DFT results

Formula & System & Functional & Remark & Reaction enthalpy at 298 K [eV] \\
\hline
Mo(CH2CHCHCH2)3(g) + 12 H2O(g) → Mo(s) + 12 CO(g) + 21 H2(g) & - & ωB97M(2) with measured sublimation enthalpies & the same calculation in ωB97M-V missed its lab check & 12.96 \\
the reaction Ir(C2H4)2Cp(g) + 5/2 CH3CH2OH(g) → Ir(s) + 5/2 CH3CHO(g) + 9/2 C2H4(g) & - & ωB97M(2) with measured sublimation enthalpies & the same calculation in ωB97M-V missed its lab check & 2.72 \\
reaction Ru(Me-amd)2(CO)2(g) + 2 BH3(g) → Ru(s) + 2 BH2N(C(CH3)(NCH3))(CH3)(g) + 2 CO(g) + H2(g) & Me-amd: N,N'-dimethylacetamidinate & CCSD(T) with measured sublimation enthalpies & - & -1.79 \\
Rh(CH2CHCH2)(CO)2(g) + 1/4 H2O(g) = Rh(s) + 11/12 CH3CHCH2(g) + 9/4 CO(g) & - & CCSD(T) with measured sublimation enthalpies & - & 0.26 \\